DFT results

C$_{12}$H$_{12}$Cl$_4$Cu$_2$N$_6$(001) surface in C2/c, top layer H, then CH, H (out of CuH), C (out of C$_2$H), C, Cl, N, C, CH (out of C$_2$H), Cu (out of CuH), C and NH$_2$Cl, from the bulk band edges by HSE06 => ionization potential (IP) 5.90 eV
CaNb2O6 in Pbcn, (010) surface, ending in 2 O over 2 O and 2 O, from the bulk band edges by r2SCAN => ionization potential (IP) 7.89 eV
NiGa2S4 in P-3m1, (0001) surface, ending in S over Ga, from the bulk band edges by HSE06 => ionization potential (IP) 5.40 eV
NaNd$_2$OsO$_6$(010) surface in P2$_1$/c, top layer O, then O and Nd, from the bulk band edges by HSE06 (remark: 4f levels left out) => ionization potential (IP) 5.82 eV
BaBAsS$_4$(100) surface in Pnma, top layer S, then BAs, 2 S and S, from the bulk band edges by r2SCAN+rVV10 => ionization potential (IP) 6.75 eV
Sr$_3$CuRhO$_6$(001) surface in C2/c, top layer O, then SrCu, from the bulk band edges by HSE06 => ionization potential (IP) 4.59 eV
HfZrO$_4$(114) surface in I4$_1$/a, top layer 4 O, then HfZr, from the bulk band edges by r2SCAN => ionization potential (IP) 8.27 eV
Cu10Hg3Zn2Sn5S20 in C2, (001) surface, ending in half a plane of Hg over S, Cu, S, Sn, S, Cu, S, Hg, S, Cu, S, Sn and S, from the bulk band edges by r2SCAN => ionization potential (IP) 4.98 eV
AgSn$_2$TeS$_3$(0001) surface in R$\bar{3}$m, top layer half a plane of Sn, then Te, from the bulk band edges by r2SCAN+rVV10 => ionization potential (IP) 4.87 eV
C$_6$H$_8$CdN$_{10}$O$_4$(11$\bar{1}$) surface in C2/c, top layer H (out of NH), then H (out of CH), N (out of ON), Cd, O (out of ON), C (out of CH), CO, N (out of NH) and NH$_2$, from the bulk band edges by r2SCAN+rVV10 => ionization potential (IP) 6.61 eV
Ge$_2$Se$_3$S(20$\bar{1}$) surface in Cm, top layer Se, then S, from the bulk band edges by r2SCAN+rVV10 => ionization potential (IP) 6.09 eV
Cd(H$_2$PO$_3$)$_2$·H$_2$O(010) surface in P$\bar{1}$, top layer H, then O, from the bulk band edges by HSE06 => ionization potential (IP) 8.62 eV
CuFe2InSe4 in I-42m, (110) surface, ending in CuInSe2 over Se, from the bulk band edges by HSE06 => ionization potential (IP) 5.68 eV
Be$_2$Sn$_2$As$_3$P(001) surface in C2, top layer As, then Sn, from the bulk band edges by r2SCAN => ionization potential (IP) 4.79 eV
cubic Rb$_2$Se(110) surface, top layer half a plane of Rb$_2$Se, then Rb$_2$Se, from the bulk band edges by r2SCAN+rVV10 => ionization potential (IP) 3.74 eV
Nb$_2$Ir$_2$InSb(001) surface in I$\bar{4}$2d, top layer half a plane of Ir, then Nb$_2$InSb, from the bulk band edges by r2SCAN => ionization potential (IP) 4.50 eV
rhombohedral AgBiSe$_2$(10$\bar{1}$1) surface in R$\bar{3}$m, top layer half a plane of Bi, then Se, from the bulk band edges by HSE06 => ionization potential (IP) 4.39 eV
RbNaO in P4/nmm, (100) surface, ending in RbNaO over RbNaO, from the bulk band edges by r2SCAN => ionization potential (IP) 2.72 eV
Na2RuO3 in C2/c, (010) surface, ending in Na3RuO4 over 2 O, from the bulk band edges by r2SCAN => ionization potential (IP) 3.22 eV
GaAlF$_6$(01$\bar{1}$2) surface in R$\bar{3}$, top layer F, then 2 F, from the bulk band edges by HSE06 => ionization potential (IP) 13.37 eV
CuC$_2$S$_2$O$_6$F$_6$(100) surface in P$\bar{1}$, top layer CS, then OF, from the bulk band edges by HSE06 => ionization potential (IP) 8.34 eV
La2Te4O11 in C2/c, (001) surface, ending in half a plane of O over Te, from the bulk band edges by HSE06 => ionization potential (IP) 6.27 eV
BaCa(CO3)2 in P321, (0001) surface, ending in half a plane of Ca over CO3, from the bulk band edges by HSE06 => ionization potential (IP) 6.06 eV
β-MoSi2 in P6222, (10-10) surface, ending in half a plane of Si over Mo, from the bulk band edges by HSE06 => ionization potential (IP) 4.28 eV